Ca2Y3S6 (C2/m), neutral Ca-on-Y antisite (site 1 of 2), 33-atom cell, from the pure elements
functional: SG4
remark: doubtful: it includes the strain energy of another functional's geometry
defect formation energy: 0.10 eV

Al1 Ga2 Sc2 (P4/mbm), neutral Al-on-Sc antisite defect, 30-atom cell, chemical potentials of the pure elements
functional: DFT-LDA
remark: doubtful: it includes the strain energy of another functional's geometry
defect formation energy: 2.05 eV